Calculated properties

Ag2PuBr8 (space group C2/m) was studied in r2SCAN+rVV10, where its ΔEf equals -0.83 eV/atom. orthorhombic BiPb2LiO4 (space group Pmmn) was studied in r2SCAN with spin–orbit coupling, where its spin-orbit-induced spin splitting in the valence band equals 0.00 meV, its linear-in-k valence-band spin-splitting parameter equals 0.00 eV Å, its conduction-electron spin splitting equals 0.00 meV and its conduction-band spin-splitting coefficient α equals 0.00 eV Å. La3Mg2RuO9 (space group P21/c) was studied in HSE06, where its calculated E_gap equals 2.61 eV. Within r²SCAN, orthorhombic CoTaTi (space group Fmmm) is found to have a plasma frequency ωp of 2.79 eV, a r.m.s. Fermi speed of 2.32 ×10⁵ m/s, a ρ0λ product of 15.9 ×10⁻¹⁶ Ω m², a smallest principal plasma frequency of 2.66 eV, a largest principal plasma frequency of 2.88 eV and a ρλ product along the best axis of 15.0 ×10⁻¹⁶ Ω m². orthorhombic PdYGe (space group Imm2) was studied in r²SCAN, where its average Bader charge of Y equals 1.73 e, its average Bader charge of Pd equals -1.05 e and its average Bader charge of Ge equals -0.69 e. Within r²SCAN, tetragonal Ni2KS2 (space group I4/mmm) is found to have a ΔEf of -0.74 eV/atom. YNi4Sn (space group F-43m) was studied in r²SCAN, where its bulk modulus B equals 149 GPa. Within r²SCAN, tetragonal Pd5CaP (space group P4/mmm) is found to have a Ca 3d contribution to N(EF) in states per eV per Ca atom of 0.12, a Pd 4d contribution to N(EF) in states per eV per Pd atom of 0.11 and a P 3p contribution to N(EF) in states per eV per P atom of 0.25. Within r²SCAN, Fe2PdO5 (space group C2/c) is found to have a mean-field critical temperature of 827 K, a paramagnetic Curie temperature θp of -949 K, a width of the magnon spectrum of 96 meV and a speed of the fastest magnons of 30 km/s. orthorhombic Pd3Rh2Y (space group Cmmm) was studied in r²SCAN, where its energy width ΔE of the hyperbolic window equals 0.00 eV and its average interband ε₂ between 800 and 2500 nm equals 46. Within r²SCAN, orthorhombic KScSe2O6 (space group Pnma) is found to have an electron occupation of the 2p subshell per oxygen atom of 4.9 and a centroid of the occupied O 2p PDOS (E_VBM = 0) of -2.62 eV. Within r²SCAN, hexagonal AuTa4SiC2 (space group P-6m2) is found to have an Im ε_inter at ħω = 0.5 eV of 36, an Im ε_inter at ħω = 0.75 eV of 39, an Im ε_inter at ħω = 1 eV of 40, an Im ε_inter at ħω = 1.25 eV of 41, an Im ε_inter at ħω = 1.5 eV of 38 and an Im ε_inter at ħω = 2 eV of 18. SrCa2Zn2 (space group Cmmm) was studied in r²SCAN, where its Im ε_inter at ħω = 3 eV equals 2.7 and its Im ε_inter at ħω = 5 eV equals 3.1. CsCuO2 (space group Cmcm) was studied in r2SCAN with spin–orbit coupling, where its spin-orbit-induced spin splitting in the valence band equals 0.00 meV, its linear-in-k valence-band spin-splitting parameter equals 0.00 eV Å, its conduction-electron spin splitting equals 0.00 meV and its conduction-band spin-splitting coefficient α equals 0.00 eV Å. Within r2SCAN+rVV10, Rb3SmTm2Te6 (space group C2/m) is found to have an electron effective mass along the b axis of 0.42 m₀, an electron effective mass along the a axis of 0.42 m₀ and an electron effective mass perpendicular to the ab plane of 0.72 m₀. Within r2SCAN+U, monoclinic NpFeSrO5 (space group C2/c) is found to have an electron occupation of the 2p subshell per oxygen atom of 4.8 and a centroid of the occupied O 2p PDOS (E_VBM = 0) of -3.74 eV. Within r²SCAN, hexagonal Ba3Sr4B3O9F5 (space group P6_3mc) is found to have an energy above the convex hull of 0.0 meV per atom, an atomization energy per atom of 6.01 eV/atom and a calculated density of 4.88 g/cm3. Measurements on it find a density of 4.814 g/cm³ (calculated from X-ray cell, X-ray diffraction). orthorhombic potassium platinocyanide (K2Pt(CN)4) (space group Pccn) was studied in r²SCAN, where its effective mass of electrons equals 0.76 m₀. Within r2SCAN+rVV10, In2GaAlTe4 (space group C2) is found to have an electron occupation of the 3p subshell per aluminum atom of 1.8, an electron occupation of the 5s subshell per tellurium atom of 1.7, a centroid of the occupied Te 5s PDOS (E_VBM = 0) of -11.52 eV, an electron occupation of the 5p subshell per tellurium atom of 4.3 and a centroid of the occupied Te 5p PDOS (E_VBM = 0) of -3.02 eV. monoclinic Cu2Ba6N (space group P2_1/c) was studied in r²SCAN, where its average Bader charge of Ba equals 0.86 e, its average Bader charge of Cu equals -1.66 e and its average Bader charge of N equals -1.87 e. monoclinic Pb2Cs2Te2Se (space group C2/m) was studied in r2SCAN+rVV10 shifted to the HSE06 gap, where its RI at 589 nm (45° from the c axis) equals 2.80, its principal refractive index at 589 nm (13° from a) equals 3.03 and its index of refraction for b-polarized light (589 nm) equals 4.18. Within r²SCAN, hexagonal Al3NiHf2 (space group P6_3/mmc) is found to have a bulk resistivity times mean free path along the axis where the product is largest of 24.6 ×10⁻¹⁶ Ω m² and a transport spin polarization of -7 %. rhombohedral SiAsTe3 (space group R-3) was studied in r2SCAN+rVV10 shifted to the HSE06 gap, where its RI (long-wavelength limit) equals 4.32, its electronic part of the relative permittivity (εel) equals 18.7, its index of refraction at 589 nm equals 5.28, its zero-frequency electronic birefringence Δn(0) equals 0.593, its Δn(589 nm) equals 0.447 and its direct optical absorption onset E_onset at 1 μm⁻¹ equals 1.29 eV. AgPdAuF6 (space group P42nm) was studied in r²SCAN, where its calculated E_gap equals 0.57 eV. trigonal BiPoI (space group P3m1) was studied in r2SCAN+rVV10 shifted to the HSE06 gap, where its calculated absorption onset relative to the band gap equals 0.15 eV, its direct optical absorption onset E_onset at 10 μm⁻¹ equals 1.89 eV, its optical absorption coefficient for vertical transitions at a wavelength of 589 nm equals 20 per μm and its ideal solar conversion efficiency of a 0.5 micron thick PV cell without phonon-assisted absorption equals 29.0 %. Within r²SCAN, tetragonal In8Y (space group I4/mmm) (remark: elastically unstable) is found to have a single-crystal elastic constant C11 of 45.6 GPa, a single-crystal elastic constant C12 of 58.2 GPa, a single-crystal elastic constant C13 of 44.9 GPa, a single-crystal elastic constant C33 of 58.8 GPa, a single-crystal elastic constant C44 of 6.3 GPa and a single-crystal elastic constant C66 of -9.6 GPa. Within r2SCAN+rVV10, C19H14F3N3 (space group P-1) is found to have a nearest-neighbour bond length d(C–H) of 1.08 Å, a nearest-neighbour bond length d(C–N) of 1.32 Å, a nearest-neighbour bond length d(C–F) of 1.33 Å and a NN C–C separation of 1.36 Å. triclinic C12H20CuN12Na2O18 (space group P-1) was studied in r2SCAN+rVV10, where its Vzz(Na) equals 0.36 ×10²¹ V/m², its ηQ(Na) equals 0.30, its magnitude of e²qQ/h at the Na site equals 0.899 MHz, its highest zero-field quadrupole resonance frequency of the Na nuclei equals 0.456 MHz, its Vzz(Cu) equals -4.47 ×10²¹ V/m² and its ηQ(Cu) equals 0.96. Within r²SCAN, orthorhombic Au2YLa (space group Amm2) is found to have a volume-specific absorption cross-section σ_abs/V of a small sphere in H₂O (400–700 nm) of 31 μm²/μm³ and a volume-specific absorption cross-section σ_abs/V of a small sphere in H₂O (700–1350 nm) of 5.4 μm²/μm³. Within r²SCAN, tetragonal Sn12La3Ca (space group P4/mmm) is found to have an Im ε_inter at ħω = 0.5 eV of 77, an Im ε_inter at ħω = 0.75 eV of 59, an Im ε_inter at ħω = 1 eV of 63, an Im ε_inter at ħω = 1.25 eV of 44, an Im ε_inter at ħω = 1.5 eV of 33 and an Im ε_inter at ħω = 2 eV of 20. Within r²SCAN, NbZnGa2 (space group I-4m2) is found to have a perceptual lightness L* of 72, an a* coordinate in CIELAB color space of 2, a CIE 1976 b* coordinate of -3 and a CIELAB chroma C* of 4. monoclinic Au2RhY8 (space group C2/m) was studied in r²SCAN, where its calculated Eg^SOC equals 0.00 eV.